KNa3Cu2P2 in Pm, #6
functional: r2SCAN meta-GGA
avg. Bader charge (K): 0.71 e
avg. Bader charge (Na): 0.81 e
avg. Bader charge (Cu): -0.12 e
avg. Bader charge (P): -1.45 e

AlSiP3 in Pnma, #62
functional: r2SCAN meta-GGA
avg. Bader charge (Al): 2.17 e
avg. Bader charge (Si): 2.08 e
avg. Bader charge (P): -1.42 e

ScHfNi2 in Amm2
functional: r2SCAN meta-GGA
avg. Bader charge (Sc): 1.51 e
avg. Bader charge (Hf): 1.36 e
avg. Bader charge (Ni): -1.43 e

C8H7CoN3OS2 in P-1, #2
functional: r2SCAN+rVV10
avg. Bader charge (Co): 1.33 e
avg. Bader charge (C): 0.25 e
avg. Bader charge (O): -0.72 e
avg. Bader charge (N): -1.21 e
avg. Bader charge (H): 0.09 e
avg. Bader charge (S): 0.17 e

NaCl-type TmS
functional: r2SCAN meta-GGA
avg. Bader charge (Tm): 1.68 e
avg. Bader charge (S): -1.68 e

Hf2Ni3As3 in Pnma
functional: r2SCAN meta-GGA
avg. Bader charge (Hf): 1.75 e
avg. Bader charge (Ni): -0.13 e
avg. Bader charge (As): -1.03 e

C12H18N6O in C2/c, #15
functional: r2SCAN+rVV10
avg. Bader charge (C): 0.55 e
avg. Bader charge (H): 0.13 e
avg. Bader charge (O): -1.27 e
avg. Bader charge (N): -1.28 e

YCuZn in P-62m, #189
functional: r2SCAN meta-GGA
avg. Bader charge (Y): 1.60 e
avg. Bader charge (Cu): -1.11 e
avg. Bader charge (Zn): -0.49 e

MnSb2Se4 in C2/m, #12
functional: r2SCAN+rVV10
avg. Bader charge (Mn): 1.17 e
avg. Bader charge (Sb): 1.02 e
avg. Bader charge (Se): -0.80 e

C8H6BCl2N in P-1, #2
functional: r2SCAN+rVV10
avg. Bader charge (C): -0.05 e
avg. Bader charge (H): 0.08 e
avg. Bader charge (B): 2.07 e
avg. Bader charge (N): -1.59 e
avg. Bader charge (Cl): -0.29 e

Sr2MnTiO6 in P4/mmm
functional: r2SCAN+U
avg. Bader charge (Sr): 1.63 e
avg. Bader charge (Mn): 2.02 e
avg. Bader charge (Ti): 2.38 e
avg. Bader charge (O): -1.27 e

Au2Zn2Sn in I4/mmm, #139
functional: r2SCAN meta-GGA
avg. Bader charge (Au): -0.78 e
avg. Bader charge (Zn): 0.46 e
avg. Bader charge (Sn): 0.65 e